Calculated properties

| compound | symmetry | case | method | remark | E_surf [J m⁻²] |
|---|---|---|---|---|---|
| potassium fluoride | P63/mmc | (20-21) slab | DFT (r2SCAN) | - | 0.37 |
| LiInSn2 | P4/mmm | (001) slab | DFT (r2SCAN) | - | 0.44 |
| W2OsN | P63/mmc | (20-21) slab | DFT (r2SCAN) | - | 3.15 |
| MgVO2 | P4mm | (001) slab | r²SCAN+U | may be polar | 1.35 |
| NbNi | Fd-3m | (100) surface, no spin | DFT (r2SCAN) | - | 2.63 |
| Ge3AsP3 | Pnma | (110) slab | DFT (r2SCAN) | - | 0.53 |
| Cu2MgTe2 | Fdd2 | (101) surface | DFT (r2SCAN) | perhaps lowered by a distortion | 0.45 |
| Nb4O3N | Pm-3m | (211) surface | DFT (r2SCAN) | perhaps lowered by a distortion | 0.19 |
| TiTaO4 | Pmn21 | (001) slab | DFT (r2SCAN) | - | 1.05 |
| BaTe3O8 | P42/m | (100) slab | r²SCAN+rVV10 | may be polar | 0.97 |
| Ta2BeB2 | P4/mbm | (211) slab | DFT (r2SCAN) | - | 2.88 |
| KMg2BiSe | P21/c | (110) surface | r²SCAN+rVV10 | - | 0.52 |